Crystal & Space group & System & Functional & ⟨κl⟩ (300 K, BTE, HSE06, one element assigned a different mass) [W/m·K] & Largest eigenvalue of the κl tensor at 300 K (Peierls–Boltzmann equation, HSE06, mass of one species rescaled) [W/m·K] & Lowest directional κL at 300 K from the HSE06 phonon Boltzmann transport equation with one element's mass modified [W/m·K] & κph along the most conductive direction divided by κph along the least conductive at 300 K (Peierls–Boltzmann equation, HSE06, one element's mass artificially changed) & Directionally averaged lattice thermal conductivity of the isotopically pure crystal at 300 K from the Boltzmann transport equation using HSE06, with an altered atomic mass for one element [W/m·K] & Mean relative phonon linewidth at 300 K (BTE, HSE06, one element's mass changed) [%] \\
\hline
AgCo4GaSe8 & F-43m, #216 & temperature: 300, mass of: Ag, mass: 63.5 & Boltzmann equation in the hybrid HSE06, with Ag's mass set to 63.5 & 10.50 & 10.50 & 10.50 & 1.00 & 10.69 & 0.71 \\
MgAl2GeN4 & I-42m, #121 & temperature: 300, mass of: Mg, mass: 65.4 & Boltzmann equation in the hybrid HSE06, with Mg's mass set to 65.4 & 80.50 & 84.14 & 73.21 & 1.15 & 91.21 & 0.34 \\